transition-state theory on ωB97M-V//r2SCAN+rVV10 predicts that the reaction N-H* + HfCp(NMe2)3 → N-Hf(C5H5)(NMe2)2* + HNMe2 (HfCp(NMe2)3 = (cyclopentadienyl)tris(dimethylamido)hafnium) at a full inhibitor layer of CF3COOH (bound by CF3COOH + NH2* → C2O2F3* + NH3; 3.4 per nm²) on amorphous Si3N4, surface groups: 4.3 NH2/nm² + 4.3 NH/nm² (1.16 nm² periodic slab, gas held at 10 Pa) (remark: not checked against measurements; from a constrained structure, not a true saddle; its edge-sharing tetrahedra may be unusually reactive; one patch of a glass that a learned potential made; the slab has a lower form; with estimated vibrations) has a Arrhenius activation energy of the reaction from the adsorbed state (250 °C) of 2.32 eV, a log10 of the rate constant of the reaction from the adsorbed state in s⁻¹ (250 °C) of -11.4 and a log10 of the reaction probability per collision (250 °C) of -22.9.